Ti(CO3)2 (P21/c) / r2SCAN+rVV10 / formation energy: -2.02 eV/atom